Calculated properties

NiCu7 (space group Fm-3m) by r2SCAN => absorption cross section per unit volume of a small sphere in water from 400 to 700 nm 22 μm²/μm³, absorption cross section per unit volume of a small sphere in water from 700 to 1350 nm 3.1 μm²/μm³
Rh2TaAl (space group I4/mmm) by r2SCAN => absorption cross section per unit volume of a small sphere in water from 400 to 700 nm 8.6 μm²/μm³, absorption cross section per unit volume of a small sphere in water from 700 to 1350 nm 4.1 μm²/μm³
Sc2RhPtGa4 (space group Amm2) by r2SCAN => absorption cross section per unit volume of a small sphere in water from 400 to 700 nm 17 μm²/μm³, absorption cross section per unit volume of a small sphere in water from 700 to 1350 nm 6.0 μm²/μm³
Zr4RuCu3 (space group P4/mmm) by r2SCAN => absorption cross section per unit volume of a small sphere in water from 400 to 700 nm 20 μm²/μm³, absorption cross section per unit volume of a small sphere in water from 700 to 1350 nm 5.0 μm²/μm³